Task: estimate the HSE06 on r2SCAN geometries result for 3C-SiC (F-43m) with Cd on 3.12% of the C sites (1.5×10²¹ cm⁻³) (periodic array of neutral dopants, at the undoped r2SCAN lattice, no spin-orbit coupling) (remark: not checked against measurements).
Answer: calculated mean energy of the lowest majority-spin Cd p level in the gap (above the valence band edge) 1.60 eV, calculated bottom of the lowest majority-spin Cd p level in the gap (above the valence band edge) 1.60 eV, calculated top of the lowest majority-spin Cd p level in the gap (above the valence band edge) 1.60 eV, filling of the lowest majority-spin Cd p level in the gap 100 % and share on Cd of the lowest majority-spin Cd p level in the gap 30 %